Computed values

DFT-HSE06 predicts that V_O–H complex near the a-SiO2/a-InGaZnO4 interface (5.6 Å into the a-SiO2 from interface 1) (remark: one site in one model; the passivant doesn't stay bonded at the defect; binding against interstitial H probably comes from the glass's unlike sites, not an attraction; an unsure charge correction; its depth differs with its charge; not checked against measurements) has an E_b (positive if bound) vs. interstitial H 4.1 Å into amorphous SiO2, E_F at mid-gap of amorphous InGaZnO4 of 0.78 eV.